Relaxed structures from a DFT study of Y on W's site at the 1/2⟨111⟩ edge dislocation in W (Im-3m)

They can include metastable forms and reference structures, such as a clean host or a free molecule. Learned potentials proposed many of the starting structures, and made any amorphous part.

The defect in the dipole's cell (W608Y), relaxed in PBEsol with the first 427 atoms held:
609
Lattice="39.8148 0 0 0.4843 31.2347 -2.5757 0 0 7.7272" pbc="T T T"
W 0.711 15.689 -1.291
W 3.355 15.82 -1.294
W 16.659 15.759 -1.286
W 6.01 15.929 -1.294
W 14.012 15.882 -1.284
W 8.679 15.984 -1.291
W 11.351 15.967 -1.287
W 0.592 20.234 -1.29
W 3.272 20.339 -1.292
W 16.762 20.297 -1.286
W 5.967 20.417 -1.292
W 11.377 20.444 -1.288
W 14.076 20.389 -1.286
W 8.672 20.455 -1.29
W 0.388 24.712 -1.285
W 3.152 24.807 -1.289
W 16.925 24.777 -1.291
W 5.909 24.88 -1.291
W 8.663 24.918 -1.29
W 11.415 24.911 -1.289
W 14.168 24.861 -1.289
W 22.781 28.905 -1.29
W 19.92 29.047 -1.291
W 37.164 28.962 -1.287
W 40.011 29.091 -1.287
W 3.028 29.21 -1.289
W 17.08 29.177 -1.29
W 5.849 29.31 -1.29
W 14.257 29.289 -1.29
W 8.653 29.368 -1.291
W 11.45 29.361 -1.29
W 5.374 9.097 -0.057
W 7.901 9.272 -0.063
W 0.574 0.068 -0.001
W 17.627 0.074 -0.002
W 3.426 0.197 -0.001
W 14.772 0.211 -0.003
W 6.273 0.311 -0.003
W 11.928 0.324 0
W 9.102 0.365 -0.002
W 26.237 4.12 -0.001
W 29.012 4.095 0
W 31.789 4.123 0.001
W 23.455 4.192 0
W 34.573 4.195 0
W 20.657 4.295 0.002
W 37.372 4.295 -0.003
W 0.37 4.408 -0.006
W 17.84 4.415 0.005
W 3.21 4.536 -0.01
W 14.991 4.553 0.006
W 6.105 4.687 -0.01
W 12.079 4.715 -0.001
W 9.093 4.819 0
W 23.569 8.638 -0.002
W 26.292 8.576 -0.002
W 29.019 8.553 -0.001
W 31.748 8.574 0.001
W 34.474 8.634 0.002
W 20.855 8.729 0.001
W 37.193 8.722 -0.002
W 18.154 8.838 0.008
W 39.901 8.827 -0.008
W 2.76 8.949 -0.023
W 15.489 8.968 0.026
W 10.375 9.293 0.041
W 18.364 13.384 -0.001
W 39.701 13.363 0
W 2.523 13.502 -0.004
W 15.731 13.528 0.002
W 5.157 13.643 -0.005
W 7.801 13.742 -0.004
W 13.098 13.666 0.002
W 10.452 13.753 0
W 2.43 18.047 -0.005
W 5.097 18.148 -0.005
W 15.82 18.071 0.002
W 7.779 18.21 -0.003
W 10.468 18.217 0
W 13.151 18.166 0.002
W 2.308 22.552 -0.002
W 5.031 22.632 -0.004
W 15.933 22.578 -0.001
W 7.758 22.681 -0.003
W 10.486 22.687 -0.001
W 13.212 22.651 0
W 18.875 26.91 -0.005
W 39.164 26.873 0.003
W 2.158 26.983 0
W 16.072 27.02 -0.002
W 4.952 27.076 -0.002
W 7.733 27.134 -0.003
W 10.508 27.145 -0.002
W 13.285 27.104 -0.001
W 27.611 30.897 -0.001
W 30.434 30.887 0.001
W 24.773 30.992 0
W 33.269 30.965 0
W 21.919 31.124 0
W 36.119 31.087 -0.002
W 38.972 31.217 -0.001
W 12.895 9.13 0.063
W 7.845 6.914 1.249
W 25.276 1.925 1.288
W 28.078 1.872 1.288
W 30.875 1.887 1.288
W 22.458 2.027 1.288
W 33.685 1.962 1.288
W 36.509 2.071 1.286
W 19.623 2.152 1.289
W 39.346 2.193 1.285
W 2.385 2.325 1.284
W 16.77 2.29 1.288
W 13.895 2.44 1.286
W 5.261 2.468 1.286
W 8.141 2.579 1.282
W 11.014 2.568 1.288
W 28.098 6.325 1.287
W 30.85 6.332 1.288
W 22.591 6.436 1.289
W 25.346 6.362 1.287
W 33.605 6.383 1.288
W 19.829 6.534 1.292
W 36.365 6.465 1.286
W 17.058 6.646 1.3
W 39.13 6.564 1.281
W 2.091 6.674 1.271
W 4.908 6.789 1.259
W 14.248 6.765 1.31
W 11.331 6.902 1.325
W 36.219 10.936 1.29
W 20.054 11.022 1.287
W 38.894 11.047 1.287
W 17.401 11.149 1.293
W 1.731 11.175 1.279
W 4.355 11.326 1.27
W 14.775 11.3 1.302
W 6.958 11.479 1.267
W 9.565 11.543 1.288
W 12.173 11.461 1.306
W 1.592 15.734 1.284
W 17.539 15.714 1.289
W 14.896 15.844 1.292
W 4.239 15.86 1.281
W 12.24 15.945 1.29
W 6.899 15.955 1.283
W 9.57 15.986 1.287
W 1.483 20.271 1.284
W 17.653 20.261 1.288
W 4.169 20.369 1.283
W 6.868 20.435 1.285
W 12.278 20.431 1.289
W 14.973 20.361 1.29
W 9.574 20.457 1.287
W 1.309 24.746 1.289
W 17.845 24.745 1.283
W 4.072 24.835 1.286
W 15.086 24.836 1.286
W 6.828 24.898 1.285
W 9.58 24.921 1.286
W 12.332 24.899 1.287
W 35.253 28.87 1.289
W 20.871 29.001 1.285
W 38.115 29.006 1.289
W 1.141 29.131 1.288
W 18.025 29.135 1.285
W 3.97 29.246 1.286
W 6.786 29.336 1.285
W 12.383 29.343 1.285
W 15.196 29.255 1.286
W 9.586 29.374 1.285
W 3.644 8.994 2.544
W 6.228 9.16 2.504
W 8.746 9.3 2.54
W 18.579 0.028 2.575
W 1.525 0.112 2.575
W 4.377 0.238 2.574
W 15.724 0.166 2.573
W 7.218 0.338 2.571
W 12.874 0.291 2.574
W 10.042 0.362 2.574
W 27.163 4.106 2.575
W 29.937 4.099 2.576
W 32.716 4.143 2.576
W 24.384 4.164 2.575
W 35.505 4.226 2.575
W 21.591 4.258 2.577
W 38.308 4.331 2.572
W 1.313 4.449 2.568
W 18.781 4.373 2.579
W 15.946 4.505 2.583
W 4.167 4.583 2.566
W 7.089 4.737 2.574
W 13.058 4.661 2.581
W 10.076 4.81 2.566
W 24.476 8.614 2.573
W 27.2 8.563 2.574
W 29.928 8.555 2.576
W 32.656 8.59 2.577
W 21.758 8.696 2.575
W 35.381 8.661 2.577
W 19.052 8.8 2.581
W 38.098 8.755 2.572
W 0.982 8.865 2.564
W 16.375 8.921 2.593
W 13.754 9.07 2.625
W 11.222 9.255 2.642
W 19.244 13.339 2.574
W 37.936 13.276 2.577
W 0.766 13.408 2.574
W 16.608 13.479 2.577
W 3.401 13.55 2.571
W 13.976 13.623 2.578
W 6.037 13.683 2.571
W 11.336 13.732 2.577
W 8.685 13.758 2.573
W 0.66 17.966 2.572
W 16.705 18.033 2.577
W 3.317 18.084 2.57
W 14.043 18.138 2.578
W 5.99 18.174 2.571
W 8.675 18.219 2.573
W 11.364 18.205 2.576
W 0.498 22.487 2.577
W 16.838 22.548 2.574
W 3.215 22.581 2.572
W 14.12 22.63 2.576
W 5.939 22.653 2.572
W 8.667 22.688 2.573
W 11.395 22.68 2.575
W 19.814 26.871 2.57
W 40.102 26.911 2.577
W 3.09 27.016 2.574
W 17.005 26.986 2.572
W 5.88 27.1 2.573
W 8.658 27.144 2.573
W 11.433 27.137 2.574
W 14.212 27.08 2.574
W 28.553 30.881 2.576
W 31.377 30.904 2.578
W 25.72 30.953 2.575
W 34.218 31.004 2.575
W 22.871 31.078 2.576
W 37.07 31.13 2.574
W 20.015 31.216 2.575
W 3.022 6.712 3.841
W 5.87 6.835 3.829
W 5.223 11.382 3.842
W 7.826 11.514 3.846
W 26.212 1.9 3.864
W 29.01 1.869 3.864
W 31.81 1.906 3.864
W 23.399 1.989 3.863
W 34.625 1.996 3.863
W 20.57 2.109 3.864
W 37.454 2.111 3.861
W 0.48 2.236 3.86
W 17.724 2.243 3.864
W 3.342 2.372 3.86
W 14.856 2.39 3.862
W 6.223 2.512 3.862
W 11.973 2.532 3.86
W 9.099 2.584 3.859
W 26.263 6.345 3.862
W 29.015 6.322 3.863
W 31.768 6.345 3.864
W 23.51 6.408 3.863
W 34.524 6.407 3.863
W 20.75 6.499 3.866
W 37.286 6.497 3.86
W 0.238 6.599 3.854
W 17.984 6.607 3.872
W 15.193 6.724 3.884
W 8.96 6.919 3.85
W 12.319 6.864 3.899
W 20.943 10.983 3.861
W 37.113 10.971 3.865
W 18.283 11.105 3.866
W 39.78 11.088 3.86
W 2.609 11.222 3.852
W 15.648 11.246 3.874
W 13.041 11.413 3.883
W 10.437 11.53 3.874
W 39.646 15.643 3.862
W 18.419 15.668 3.863
W 2.473 15.778 3.858
W 15.778 15.802 3.867
W 5.124 15.897 3.857
W 13.127 15.916 3.867
W 7.788 15.974 3.86
W 10.46 15.981 3.864
W 2.377 20.306 3.859
W 15.868 20.331 3.865
W 5.068 20.395 3.859
W 7.77 20.447 3.861
W 13.178 20.412 3.865
W 10.476 20.453 3.863
W 18.767 24.71 3.857
W 39.28 24.678 3.868
W 2.231 24.778 3.863
W 16.005 24.808 3.861
W 4.99 24.859 3.861
W 7.746 24.911 3.861
W 10.498 24.919 3.862
W 13.25 24.882 3.862
W 36.209 28.917 3.865
W 21.824 28.954 3.861
W 39.063 29.049 3.864
W 18.971 29.092 3.86
W 2.086 29.171 3.863
W 16.137 29.217 3.861
W 4.91 29.28 3.861
W 13.319 29.319 3.861
W 7.72 29.356 3.861
W 10.518 29.371 3.861
W 16.676 0.12 5.149
W 5.325 0.277 5.149
W 13.822 0.253 5.149
W 8.161 0.356 5.148
W 36.438 4.259 5.149
W 39.246 4.369 5.146
W 2.259 4.491 5.142
W 5.133 4.634 5.141
W 11.078 4.768 5.137
W 25.384 8.593 5.149
W 39.001 8.79 5.146
W 1.873 8.905 5.135
W 4.513 9.043 5.108
W 7.064 9.223 5.073
W 20.125 13.295 5.148
W 1.645 13.455 5.149
W 4.278 13.598 5.146
W 6.918 13.717 5.147
W 1.544 18.008 5.147
W 4.206 18.118 5.146
W 6.884 18.195 5.147
W 17.742 22.515 5.148
W 4.122 22.608 5.147
W 6.848 22.669 5.148
W 17.939 26.949 5.147
W 6.806 27.119 5.148
W 9.583 27.148 5.149
W 15.141 27.052 5.149
W 39.438 0.025 5.15
W 2.475 0.155 5.151
W 10.984 0.347 5.151
W 25.311 4.14 5.151
W 28.088 4.098 5.151
W 30.863 4.108 5.152
W 22.524 4.224 5.152
W 33.644 4.167 5.151
W 19.72 4.334 5.154
W 16.896 4.459 5.158
W 14.028 4.606 5.156
W 8.095 4.783 5.159
W 28.11 8.556 5.15
W 30.838 8.562 5.152
W 33.565 8.611 5.153
W 22.663 8.666 5.15
W 36.287 8.69 5.151
W 19.952 8.763 5.154
W 17.263 8.878 5.163
W 14.616 9.017 5.187
W 12.057 9.2 5.225
W 9.556 9.3 5.156
W 38.819 13.319 5.152
W 17.486 13.431 5.151
W 14.854 13.577 5.154
W 12.218 13.703 5.154
W 9.568 13.762 5.15
W 17.589 17.992 5.153
W 14.932 18.106 5.154
W 9.572 18.221 5.15
W 12.259 18.189 5.153
W 1.403 22.52 5.151
W 15.027 22.606 5.151
W 9.577 22.69 5.15
W 12.304 22.668 5.151
W 38.225 26.834 5.155
W 1.223 26.947 5.152
W 4.022 27.047 5.15
W 12.358 27.123 5.15
W 26.667 30.92 5.15
W 29.493 30.878 5.151
W 32.322 30.931 5.152
W 23.822 31.034 5.152
W 35.168 31.045 5.15
W 20.968 31.17 5.151
W 38.021 31.173 5.15
W 27.145 1.883 6.44
W 29.943 1.875 6.44
W 32.746 1.932 6.439
W 24.338 1.955 6.439
W 35.567 2.032 6.438
W 21.515 2.067 6.44
W 18.675 2.197 6.44
W 38.399 2.151 6.436
W 1.431 2.28 6.436
W 15.814 2.339 6.439
W 4.301 2.42 6.437
W 12.933 2.49 6.436
W 7.182 2.55 6.436
W 10.057 2.582 6.439
W 27.181 6.332 6.438
W 29.933 6.325 6.439
W 24.428 6.383 6.439
W 32.686 6.362 6.44
W 35.444 6.435 6.438
W 21.671 6.467 6.441
W 38.208 6.53 6.435
W 1.163 6.636 6.426
W 18.907 6.569 6.446
W 3.961 6.749 6.413
W 6.849 6.882 6.393
W 21.835 10.947 6.436
W 38.005 11.008 6.439
W 0.849 11.131 6.433
W 19.167 11.063 6.44
W 16.523 11.196 6.447
W 3.483 11.273 6.424
W 6.089 11.435 6.417
W 8.694 11.537 6.429
W 16.128 6.685 6.456
W 13.293 6.811 6.466
W 10.273 6.922 6.451
W 13.906 11.357 6.457
W 11.304 11.501 6.455
W 19.297 15.621 -1.288
W 27.285 19.745 -1.277
W 32.516 19.809 -1.272
W 24.683 19.887 -1.295
W 22.07 20.047 -1.3
W 35.117 19.967 -1.277
W 37.75 20.11 -1.283
W 19.426 20.181 -1.289
W 28.32 24.349 -1.294
W 25.299 24.436 -1.322
W 34.639 24.495 -1.261
W 22.465 24.559 -1.307
W 37.434 24.605 -1.277
W 19.688 24.674 -1.296
W 28.537 28.667 -1.289
W 31.417 28.698 -1.287
W 25.659 28.758 -1.286
W 34.297 28.823 -1.287
W 29.921 19.707 -1.245
W 31.755 24.372 -1.236
W 26.53 22.059 -0.078
W 26.334 13.046 -0.004
W 29.024 13.019 -0.001
W 31.716 13.039 0.001
W 23.661 13.134 -0.005
W 34.393 13.121 0.003
W 37.054 13.233 0.002
W 21.006 13.251 -0.003
W 26.367 17.526 0.001
W 29.028 17.466 -0.001
W 31.691 17.512 -0.003
W 34.323 17.641 0.001
W 23.737 17.664 -0.002
W 21.108 17.812 -0.001
W 36.954 17.786 0
W 18.471 17.948 0.001
W 39.594 17.922 -0.003
W 29.039 21.962 -0.008
W 23.973 22.228 -0.038
W 34.088 22.199 0.042
W 36.726 22.335 0.015
W 21.33 22.365 -0.014
W 18.643 22.481 -0.005
W 39.411 22.451 0.004
W 27.514 26.492 0.016
W 30.505 26.476 -0.013
W 24.562 26.641 -0.008
W 33.468 26.611 0.011
W 21.698 26.785 -0.009
W 36.339 26.751 0.009
W 31.54 22.034 0.079
W 28.14 19.715 1.24
W 26.27 24.391 1.245
W 25.417 10.829 1.284
W 28.12 10.786 1.287
W 30.826 10.793 1.288
W 33.53 10.844 1.291
W 22.727 10.911 1.284
W 28.129 15.245 1.28
W 25.465 15.318 1.278
W 30.808 15.265 1.293
W 33.476 15.342 1.293
W 22.815 15.438 1.282
W 36.125 15.463 1.29
W 20.177 15.576 1.286
W 38.767 15.598 1.287
W 30.777 19.731 1.274
W 25.546 19.831 1.271
W 33.38 19.86 1.296
W 22.944 19.996 1.277
W 35.991 20.018 1.3
W 20.311 20.138 1.283
W 38.634 20.153 1.288
W 29.643 24.352 1.296
W 32.729 24.411 1.329
W 23.399 24.522 1.264
W 35.576 24.531 1.309
W 20.61 24.637 1.277
W 38.358 24.642 1.296
W 26.618 28.717 1.29
W 29.498 28.664 1.291
W 32.376 28.734 1.287
W 23.737 28.855 1.287
W 27.362 22.015 2.499
W 24.83 22.179 2.522
W 27.23 13.031 2.572
W 29.921 13.018 2.576
W 24.55 13.1 2.572
W 32.607 13.065 2.576
W 21.889 13.21 2.572
W 35.281 13.156 2.578
W 29.923 17.436 2.55
W 27.248 17.491 2.566
W 24.611 17.61 2.57
W 32.563 17.554 2.573
W 35.197 17.69 2.577
W 21.985 17.765 2.575
W 37.832 17.832 2.574
W 19.35 17.904 2.576
W 29.845 22.023 2.582
W 32.368 22.082 2.646
W 34.953 22.247 2.606
W 22.217 22.32 2.558
W 19.542 22.444 2.569
W 37.616 22.377 2.585
W 28.518 26.449 2.584
W 31.51 26.516 2.576
W 25.531 26.588 2.568
W 22.647 26.74 2.567
W 34.431 26.66 2.585
W 37.284 26.793 2.582
W 26.372 19.787 3.847
W 27.258 24.368 3.817
W 24.345 24.481 3.839
W 21.536 24.598 3.849
W 26.316 10.81 3.861
W 29.022 10.783 3.862
W 31.729 10.805 3.864
W 23.623 10.881 3.859
W 34.427 10.873 3.866
W 29.026 15.24 3.862
W 26.349 15.284 3.855
W 31.705 15.274 3.87
W 23.698 15.396 3.858
W 34.36 15.379 3.868
W 21.056 15.53 3.861
W 37.006 15.508 3.865
Y 29.03 19.714 3.861
W 31.69 19.767 3.879
W 23.82 19.941 3.851
W 34.242 19.913 3.877
W 21.187 20.094 3.858
W 36.873 20.066 3.869
W 18.542 20.221 3.863
W 39.518 20.194 3.863
W 30.758 24.357 3.912
W 33.689 24.455 3.893
W 36.507 24.567 3.88
W 27.579 28.681 3.863
W 30.456 28.669 3.868
W 24.698 28.806 3.864
W 33.336 28.777 3.864
W 28.128 13.021 5.149
W 25.444 13.075 5.149
W 22.775 13.17 5.148
W 22.864 17.714 5.149
W 28.225 22.027 5.134
W 25.7 22.113 5.086
W 23.105 22.275 5.125
W 20.44 22.405 5.142
W 23.601 26.692 5.143
W 20.754 26.829 5.144
W 30.819 13.026 5.153
W 33.503 13.089 5.153
W 36.168 13.193 5.154
W 28.133 17.441 5.174
W 30.808 17.48 5.159
W 25.495 17.572 5.151
W 33.448 17.589 5.155
W 36.076 17.74 5.151
W 20.23 17.858 5.152
W 38.713 17.878 5.15
W 30.706 21.997 5.223
W 33.234 22.15 5.21
W 35.84 22.29 5.171
W 38.513 22.415 5.158
W 29.504 26.44 5.151
W 26.513 26.538 5.153
W 32.497 26.562 5.162
W 35.388 26.707 5.161
W 27.218 10.796 6.437
W 29.924 10.784 6.439
W 32.63 10.823 6.442
W 24.518 10.851 6.435
W 35.325 10.902 6.442
W 29.923 15.242 6.445
W 27.245 15.272 6.432
W 32.59 15.304 6.447
W 24.581 15.358 6.432
W 35.244 15.418 6.444
W 21.935 15.484 6.435
W 37.886 15.553 6.44
